DFT results

- Pd3AuN (#221): r2SCAN meta-GGA K0 189 GPa
- (100) NiSn surface (#12): r2SCAN meta-GGA (remark: on the first side of (100), S next to Ni and Sn, H to Ni) r²SCAN co-adsorption energy of adjacent H2S fragments -0.79 eV
- Cu16Al16Si4O41 (#8): r²SCAN+U+rVV10 (remark: the magnetic order is undecided) largest atomic magnetic moment 0.74 μB, magnetization 0.03 T, magnitude of the spin polarisation P at the Fermi energy 100 %, energy gain of the FM state over the most stable alternative spin configuration -1 meV per magnetic atom
- SiAs2Te4 (#166): r²SCAN+rVV10 area-normalized exfoliation energy 22.1 meV Å⁻², exfoliation energy without dispersion correction 5.6 meV Å⁻²